Calculated properties

Compound	Symmetry	Theory	N(E) within ~0.4 eV of E_F [states/eV per atom]
ReMoS2Te2	P3m1	DFT (LDA)	0.492